Calculated properties

| crystal | system | method | remark | result |
|---|---|---|---|---|
| Ti replacing Ni at the (011) twin boundary in NiSi with the MnP structure | one segregated atom for every 0.66 nm² of boundary | RPBE | not checked against measurements | impurity segregation energy at the most favourable site with respect to a substitutional lattice site in bulk NiSi (negative = exothermic) -0.30 eV |
| porous OSG low-k dielectric (SiCOH) with Si:CH3 = 3:2 (represented by Si₂₇C₁₈O₄₅H₅₄) | one CO2 molecule, TS geometry at one supercell's bottleneck, centred 2.25 Å from the nearest atom of the empty host, with a closest O–H contact of 2.63 Å | r²SCAN+rVV10 | the glass is a bond-switching model; the gas only turns or shifts at the saddle; the top is approximate, as no saddle converged | net charge of the molecule from Bader analysis -0.02 e; largest bond distance within the molecule 1.169 angstrom; max. glass-atom displacement 0.81 angstrom; glass deformation energy E_def 0.04 eV |